Sb3S4 (R-3m) | DFT (LDA) (remark: without LO-TO splitting) | highest Γ-point phonon frequency 251 cm⁻¹
ordered TiSi0.5Ge0.5O4 (I-4m2) | SevenNet-l3i5+D3(BJ) (machine-learned potential) | isotropic shear modulus μ (Hill approximation) 80.42 GPa | E_VRH 217.6 GPa | C11 369.4 GPa | C12 162.3 GPa | C13 177.8 GPa | C33 460.6 GPa